Calculated properties

Formula & Space group & Case & Method & Remark & Result \\
\hline
AgC2N3 & Cmcm & +1% uniaxial strain along [001] & PBEsol & doubtful & hole mass (harmonic mean over directions) 1.212 m_e \\
NaCa2GaO4 & No. 121 & - & vdW-DF3-opt1 & - & calculated band gap 3.1 eV \\
Sc2GaSb & No. 63 & uniaxial [001] strain of -3.6% & CHGNet 0.3.0 (machine-learned potential) & - & energy relative to the unstrained cell 2.136 meV/atom; uniaxial stress, positive in tension -0.826 GPa \\
Ru4NiAl5 & No. 12 & lattice parameters set to Ru4NiSi5 values & PBEsol & - & calculated band gap 0.0 eV \\
Ag2MgSnSTe3 & Cc & - & PBEsol & without LO-TO splitting & highest zone-center phonon 329 cm-1 \\
CoNi5 & No. 123 & biaxially strained by +0.5% in the (001) plane & r2SCAN-L & - & magnetic moment 0.8 μB/atom \\
CaMg3La2Pt4 & No. 21 & - & r2SCAN & - & volume 22 Å³/atom \\
Mn2Pd4InSn & R-3m & no spin & vdW-DF-cx & doubtful: it includes the strain energy of another functional's geometry & energy relative to the ferromagnetic start 1860 meV per Mn atom \\